Ti2IrPdAl2 (space group #187)
functional: r²SCAN
formation energy: -0.80 eV per atom

Mg2CoAuN (space group #123)
functional: r²SCAN
reflectance (450 nm): 57 %
reflectance (550 nm): 61 %
reflectance (633 nm): 61 %
reflectance (650 nm): 60 %

CuCrZrS4 (space group #74)
functional: r²SCAN
magnetic moment: 0.00 μB per atom

HfZrNi (space group #69)
functional: r²SCAN
interband ε2 (3 eV): 13
interband ε2 (5 eV): 6.8

La3CuCo2O9 (space group #165)
functional: r2SCAN+U
energy above hull: 16 meV/atom
density: 7.12 g/cm³

MnC2O4·2H2O (space group #15)
functional: r2SCAN+U+rVV10 shifted to the HSE06 gap
refractive index at long wavelengths: 1.62
electronic permittivity: 2.61
refractive index at 589 nm: 1.63
birefringence at long wavelengths: 0.261
birefringence at 589 nm: 0.277
Abbe number: 44

Cu6AuZn (space group #187)
functional: r²SCAN
interband ε2 (3 eV): 6.6
interband ε2 (5 eV): 5.1

C26H22MnN12 (space group #2)
functional: r2SCAN+rVV10
elastic constant (C44): 4.0 GPa
elastic constant (C55): 5.8 GPa
elastic constant (C66): 8.0 GPa
elastic constant (C14): 0.6 GPa
elastic constant (C15): 4.5 GPa
elastic constant (C16): -2.0 GPa

CoMnO4 (space group #15)
functional: HSE06
calculated band gap: 2.54 eV

Pb2ThCl8 (space group #8)
functional: r2SCAN shifted to the HSE06 gap with spin–orbit coupling
refractive index at long wavelengths: 2.08
electronic permittivity: 4.33
refractive index at 589 nm: 2.16
birefringence at long wavelengths: 0.195
birefringence at 589 nm: 0.223
Abbe number: 19

Ru3Sn7 (space group #229)
functional: r²SCAN
mean Bader basin volume (Ru): 19.4 Å³
mean Bader basin volume (Sn): 21.3 Å³

YGaAl (space group #12)
functional: r²SCAN
absorption of a small sphere in water (400 to 700 nm): 12 μm²/μm³
absorption of a small sphere in water (700 to 1350 nm): 5.7 μm²/μm³